Calculated properties

## Mo2S3Se [#156], +3.6% strain along [1-100], no Poisson relaxation
PET-MAD-S 1.6+D3(BJ) (machine-learned potential) results
energy relative to the unstrained cell: 14.58 meV/atom
uniaxial stress, positive in tension: 6.768 GPa

## Zr2HfSnTe8, free-standing 2D crystal, isotropic in-plane strain of -1.6%
MACE-MPA-0 (machine-learned potential) results
energy relative to the unstrained cell: 3.442 meV/atom
mean in-plane stress, positive in tension: -0.725 N/m

## Fe2Ni [P-3m1], -2.4% biaxial strain in the (0001) plane
CHGNet 0.3.0 (machine-learned potential) results
energy relative to the unstrained cell: 8.762 meV/atom
mean in-plane stress, positive in tension: -5.032 GPa

## LiNbCl6 [#148], under uniaxial strain of -1.6% in the [0001] direction
vdW-DF results
energy relative to the unstrained cell: 0.672 meV/atom
uniaxial stress, positive in tension: -0.555 GPa

## In2GeSiO7 [#8], (001) in-plane biaxial strain of +3.6%, no out-of-plane cell relaxation
SevenNet-l3i5 (machine-learned potential) results
energy relative to the unstrained cell: 28.35 meV/atom
mean in-plane stress, positive in tension: 9.107 GPa

## ZrNbCN [R3m], +2% biaxial strain in the (0001) plane, other dimensions held
GGA-PBEsol results
remark: doubtful
energy relative to the unstrained cell: 18.14 meV/atom

## In6SbAs5 [#156], under uniaxial strain of -1% in the [0001] direction
PBE+D3(BJ) results
energy relative to the unstrained cell: 0.749 meV/atom
uniaxial stress, positive in tension: -0.800 GPa

## Sr2TiSnO6 [#225], -2% equibiaxial strain in (001)
SevenNet-l3i5 (machine-learned potential) results
energy relative to the unstrained cell: 10.62 meV/atom
mean in-plane stress, positive in tension: -6.789 GPa

## MnTe [#194], under uniaxial strain of -2% in the [11-20] direction
MACE-MPA-0 (machine-learned potential) results
remark: not the ground state
energy relative to the unstrained cell: 1.382 meV/atom
uniaxial stress, positive in tension: -0.925 GPa

## Cd3Mg4O7 [#44], under uniaxial strain of -1% in the [010] direction
PET-OMat-S (machine-learned potential) results
energy relative to the unstrained cell: 0.436 meV/atom
uniaxial stress, positive in tension: -0.987 GPa

## TiSiO4 [Cmmm], +0.8% uniaxial strain along [100]
MACE-MPA-0 (machine-learned potential) results
energy relative to the unstrained cell: 0.751 meV/atom
uniaxial stress, positive in tension: 3.239 GPa

## alpha-LiBO2, under uniaxial strain of -2.25% in the [001] direction
GGA-PBEsol results
energy relative to the unstrained cell: 0.983 meV/atom
uniaxial stress, positive in tension: -0.947 GPa

## Ni3Fe [#166], +1% equibiaxial strain in (0001)
EAM (force field) results
energy relative to the unstrained cell: 2.392 meV/atom
mean in-plane stress, positive in tension: 3.365 GPa

## GaN, -1.5% equibiaxial strain in (0001)
vdW-DF2 results
energy relative to the unstrained cell: 6.557 meV/atom
mean in-plane stress, positive in tension: -5.577 GPa

## Cd2SeTe [#160], +2.4% equibiaxial strain in (0001)
GGA-PBE results
energy relative to the unstrained cell: 7.974 meV/atom
mean in-plane stress, positive in tension: 1.579 GPa

## Pd2Ni2SiGe3 [Pm], +2% biaxial strain in the (001) plane, other dimensions held
MACE-MPA-0 (machine-learned potential) results
energy relative to the unstrained cell: 9.494 meV/atom
mean in-plane stress, positive in tension: 4.943 GPa

## MoSe2, free-standing 2D crystal, isotropic in-plane strain of +1.5%
Stillinger-Weber (force field) results
energy relative to the unstrained cell: 5.816 meV/atom
mean in-plane stress, positive in tension: 1.900 N/m

## La2FeAlO6 [R-3], +0.5% biaxial strain in the (0001) plane
MACE-MPA-0 (machine-learned potential) results
energy relative to the unstrained cell: 0.643 meV/atom
mean in-plane stress, positive in tension: 1.717 GPa

## ZrSi2O6 [#21], -1.5% equibiaxial strain in (100)
PET-OMAD-S (machine-learned potential) results
energy relative to the unstrained cell: 3.005 meV/atom
mean in-plane stress, positive in tension: -1.806 GPa

## P4S5 [P21/m], +3.6% shear strain between [100] and [010]
r2SCAN+D3(BJ) results
energy relative to the unstrained cell: 0.966 meV/atom
shear stress: 0.374 GPa

## BaTiO3 [#38], +3% equibiaxial strain in (001)
GGA-PBEsol results
energy relative to the unstrained cell: 22.20 meV/atom
mean in-plane stress, positive in tension: 8.948 GPa

## Ba2ZrTiO6 [#25], under uniaxial strain of -0.75% in the [001] direction
rigid-ion Morse (force field) results
remark: doubtful
energy relative to the unstrained cell: 0.647 meV/atom
uniaxial stress, positive in tension: -2.019 GPa

## Co3Ni2Si10 [C2/m], -3% biaxial strain in the (001) plane
PET-OMat-S (machine-learned potential) results
energy relative to the unstrained cell: 16.60 meV/atom
mean in-plane stress, positive in tension: -7.405 GPa

## corundum-type Ti2O3 [#167], +2% equibiaxial strain in (0001)
GGA-PBEsol results
energy relative to the unstrained cell: 7.930 meV/atom
mean in-plane stress, positive in tension: 6.618 GPa